First-principles data

DFT (r2SCAN) predicts that VCuAu in No. 40 (remark: doubtful: it includes the strain energy of another functional's geometry) has an alloy formation enthalpy from the Cmcm parent compounds VAu2 and VCu2 of 33.61 meV per atom.